r2SCAN+rVV10 gives HCOOH on hydroxylated monoclinic ZrO₂(1̄11) with 4.5 bridging OH per nm² (undissociated, 0.75 molecules/nm²) (remark: at best metastable, as a reacted form is lower in r2SCAN+rVV10; a bond of the surface opens) an energy cost of deforming the surface to its adsorbed geometry of 0.99 eV, an adsorbate strain energy (distortion/interaction analysis) of 1.75 eV, an E_int between the deformed adsorbate and surface of -3.92 eV, an adsorption energy contribution from nonlocal vdW correlation of -0.31 eV, a zero-point vibrational energy difference upon adsorption of 0.10 eV and a maximum harmonic frequency of the adsorbate of 3385 cm^-1.
r2SCAN+rVV10 predicts that EtSH adsorbed on Si(111), with one CH3 on each top Si atom (coverage 0.87 per nm², intact) has an energy cost of deforming the surface to its adsorbed geometry of 0.00 eV, an adsorbate strain energy (distortion/interaction analysis) of 0.00 eV, an E_int between the deformed adsorbate and surface of -0.26 eV and an adsorption energy contribution from nonlocal vdW correlation of -0.17 eV.
r2SCAN+rVV10 gives atomic O adsorbed on fluorinated β-Ga2O3(010), with 2.9 terminal F and 8.7 bridging F per nm² (θ = 0.73 nm⁻²) (remark: the surface is metastable, as it has a lower form; a bond of the surface opens) an energy cost of deforming the surface to its adsorbed geometry of 2.47 eV, an E_int between the deformed adsorbate and surface of -4.00 eV, an adsorption energy contribution from nonlocal vdW correlation of -0.08 eV, a zero-point vibrational energy difference upon adsorption of 0.09 eV and a maximum harmonic frequency of the adsorbate of 922 cm^-1.
r2SCAN+rVV10 predicts that benzaldehyde adsorbed on hydroxylated monoclinic HfO2(-111), with 2.3 terminal OH and 2.3 bridging OH per nm² (coverage 0.76 per nm², intact) has an energy cost of deforming the surface to its adsorbed geometry of 0.25 eV, an adsorbate strain energy (distortion/interaction analysis) of 0.06 eV, an E_int between the deformed adsorbate and surface of -1.78 eV and an adsorption energy contribution from nonlocal vdW correlation of -0.49 eV.